| Compound | Symmetry | Case | Functional | Remark | Shortest Sb–Te bond length at peak stress among bonds present in the unstrained crystal [Å] | Largest separation of initially neighbouring antimony and tellurium atoms at the highest stress reached [Å] |
|---|---|---|---|---|---|---|
| Sb2Te3 (antimony tritelluride) | R-3m, rhombohedral | tetradymite structure, uniaxial tension along [2-1-10], other stresses relaxed | r²SCAN+rVV10 | past the first instability in r2SCAN+rVV10 | 2.96 | 3.35 |